Computed values

The reaction O-H* + WF6 → O-WF5* + HF (first ligand exchange) on hydroxyl-terminated hexagonal La₂O₃(0001) with a surface OH density of 10.0 nm⁻² (cell cross-section 1.20 nm² parallel to the surface) was studied in HSE06-D3(BJ)//r²SCAN+rVV10 (remark: not checked against measurements; other bonds change too), where its E_rxn (separated products vs. separated reactants) equals -2.62 eV, its reaction energy from separated reactants to adsorbed products, before desorption equals -3.20 eV and its energy needed to release the adsorbed product into the gas phase equals 0.58 eV. Zn diffusion by exchange with a vacancy in ZrB₂ [P6/mmm, hexagonal] (on the Zr sublattice, in a pair with one Zr vacancy) was studied in r²SCAN (remark: not checked against measurements; may not be converged with the cell's size), where its impurity–vacancy binding energy (positive if attractive) equals -0.15 eV. Within HSE06, F on O's site next to Ga on Hf's site in HfZrO4 [Pc] (polar orthorhombic phase, Hf and Zr in alternate (001) planes, charge +1, spin 1/2, on the O site with 2 Hf and 1 Zr at a mean 2.11 Å, about C1 symmetry, nucleus: O with 1 Ga at 1.95 Å and 2 Zr at 2.05 to 2.20 Å, 2.76 Å from the atom with the most spin) (remark: a lower, rearranged state exists) is found to have a smallest-magnitude principal value of the ¹⁷O hyperfine tensor of 0.54 MHz, a principal component of A(¹⁷O) with the second-largest magnitude of 0.88 MHz, a principal component of A(¹⁷O) with the largest absolute value of -13.8 MHz and a core-polarisation term of the isotropic ¹⁷O HFCC of 3.75 MHz. H interstitial in an amorphous In-Zn mixed oxide (In:Zn = 2:1 by moles of metal) (structure 8, 168 atoms per cell) was studied in HISS + transition-state theory with r²SCAN prefactors (remark: a learned potential made the glass; the activation energy is too high, to judge by measurements; corrected for the glass's own relaxation), where its log10 of the Arrhenius prefactor of the diffusivity in cm²/s for charge +1 between 100 and 400 °C equals -0.4. The O–vacancy complex (OAs–VGa) in ZB GaAs (net magnetization 2 μB (q = 0), 1 μB (q = -1)) was studied in DD-r²SCAN, where its generalized coordinate change ΔQ, charge states 0/-1 equals 3.80 amu^½ Å and its max. atomic displacement, 0/-1 equals 0.25 Å. The reaction O-Ga(NMe2)2* + NH3 → O-Ga(NH2)(NMe2)* + HNMe2 (co-reactant's ligand exchange; following O-H* + Ga(NMe2)3 → O-Ga(NMe2)2* + HNMe2; the grafted Ga is bonded to one O and one OH of the surface) on α-cristobalite SiO₂(101) slab with 4.9 single Si–OH groups per square nanometer of surface (calculated in a cell of 1.63 square nanometers) was studied in HSE06-D3(BJ)//r²SCAN+rVV10 with a CCSD(T) cluster correction (remark: not checked against measurements), where its energy of reaction ΔE_r (reactants and products both separated) equals 0.58 eV, its reaction energy from isolated reactants to adsorbed products (before desorption) equals -0.88 eV and its energy change on desorption of the product molecule (adsorbed → gas) equals 1.46 eV. Within r²SCAN on HSE06 geometries, the Ge–O complex (GeC–OC) in C [Fd3̄m, cubic] (charge -1, spin 1/2, about C1 symmetry, nucleus: C with 3 C at 1.48 to 1.49 Å, with the most spin) is found to have a Voronoi atomic spin population ρ of 0.618 electrons. the formation of [VO₂(C₂H₅NO₂)₂(H₂O)]⁺ from [VO(C₂H₅NO₂)(OH)₂(H₂O)₂]⁺ and C₂H₅NO₂ in water with loss of 2 H₂O (ligand, in any protonation state: glycinate) was studied in r²SCAN-D4/SMD//B3LYP-D4 with no outer waters (remark: not checked against measurements, and ωB97M-V/SMD's mean absolute error on binding constants is 9.3 log units), where its log K at 25 °C equals 4.0. An In atom (with a share of the trapped electrons; neighbours O at 2.14, 2.26, 2.31 and 2.35 Å; nearest metal In at 3.37 Å; 4.13 Å from the defect) at interstitial H (charge -1; as a hydroxyl; nearest metals Zn at 2.3 Å, In at 2.6 Å, In at 2.6 Å, Zn at 2.9 Å and In at 3.0 Å) in In-Ga-Zn oxide (amorphous, 4:1:1 metal atomic ratio) was studied in HSE06 ΔSCF on r²SCAN geometries (remark: not checked against measurements; a learned potential made the glass; it may ionize in a larger cell; metals trap two of the electrons, and in HSE06 such forms are almost never as stable as charge +1; without the cell's charged background, about 0.2 eV higher per unit of positive charge), where its In 3d BE shift vs. mean In BE of the defect-free film equals -1.06 eV. An O atom (neighbours Zn at 1.95 Å (which has 4 O), Ga at 2.02 Å (4 O), Zn at 2.05 Å (4 O), Zn at 2.12 Å (4 O); 3.97 Å from the defect) at an O vacancy (charge +2; the missing O was bonded to 3 Ga; nearest metals Ga at 2.5 Å, Ga at 3.3 Å, Zn at 3.3 Å, Zn at 3.4 Å and Ga at 3.5 Å) in amorphous Ga-Zn oxide (Ga:Zn = 2:1) (1 eV broadening, energy scale calibrated to ZnO's measured peak) was studied in r²SCAN with half a core hole (remark: such values missed their lab check; a learned potential made the glass; includes a lasting rearrangement of the glass), where its O K-edge onset energy (σ = 0.25 Mb) equals 532.37 eV, its center of gravity of the O K-edge absorption from 528 to 548 eV equals 538.71 eV, its O K-edge XAS peak position (1st of 2 peaks) equals 534.7 eV and its O K-edge XAS peak position (peak 2 of 2) equals 539.7 eV. Within HSE06 ΔSCF on r²SCAN geometries, the C–Y complex (CAl–YAl) in α-Al₂O₃ [R3̄c, rhombohedral] (charge -1, atom: O with 1 C at 1.47 Å, 2 Al at 1.91 to 2.10 Å and 1 Y at 2.24 Å, 1.5 Å from the defect) (remark: such values missed their lab check) is found to have an O 1s core-level shift relative to the perfect crystal of 0.60 eV. the transition state in the aqueous cleavage of the Si-O bond of Si(CH3)2-O in the ring Si(CH3)2O(SiH2O)3 (a cluster model of a low-k organosilicate) by water (3 further explicit waters, in pure water, direct path with no adduct; at this point: Si-O forms, Si-O breaks and 4 H transfers) was studied in B3LYP-D4/C-PCM, where its d(Si–O) for the bond to the leaving group equals 1.999 Å, its imaginary frequency magnitude equals 456 1/cm, its interatomic distance r(Si-O) for the developing bond equals 1.807 Å and its angle between the forming bond and the leaving-group bond equals 168 degrees. An O atom (bonded to 1 Ga and 3 Zn; 3.04 Å from the defect) at an O vacancy (charge 0; the missing O was bonded to 2 In, 1 Ga and 1 Zn; nearest metals In at 2.3 Å, In at 2.4 Å, Zn at 2.5 Å, Ga at 3.0 Å and Zn at 3.2 Å) in In-Ga-Zn oxide (amorphous, 2:1:3 metal atomic ratio) was studied in r²SCAN (remark: such values missed their lab check; a learned potential made the glass), where its ¹⁷O quadrupole coupling constant (C_Q) equals -3.38 MHz and its asymmetry η_Q of the quadrupole coupling tensor equals 0.36. CuBe [Pm3̄m, cubic] (tensile axis ∥ [111], all other σ_ij = 0) was studied in PBEsol (remark: not checked against measurements; in r2SCAN an instability sets in before the peak), where its engineering tensile strain at peak stress equals 25 %. interstitial O near the interface of amorphous HfO2 on monolayer WSe2 (0.1 Å into the monolayer WSe2 from interface 1, bonded to 1 Hf + 1 Se at charge 0, bonded to 3 Hf at charge -2) was studied in HSE06+D3(BJ) (remark: one site in one model; a metastable level; includes a wider rearrangement of the stack; not converged with the cell's size; this method missed its lab check), where its trap energy above the valence band of 1L WSe₂, 0/-1 transition equals 0.73 eV, its ε(0/-1) below the CBM of monolayer WSe₂ equals 1.02 eV, its 0/-1 trap level above the valence band edge of amorphous HfO₂ equals 3.09 eV and its (0/-1) charge transition level below the CBM of amorphous HfO₂ equals 2.46 eV. O₂ adsorbed on Rh(211) with a precoverage of 2.8 CH₂CHCH₂ nm⁻² (1.07 nm² of surface per periodic cell) was studied in RPBE//rev-vdW-DF2 (remark: the same calculation in rev-vdW-DF2 missed its lab check on clean surfaces; an adsorbed state may be short-lived; it may split as it lands), where its ΔE_ads relative to the clean surface (positive = weaker adsorption) equals 0.61 eV.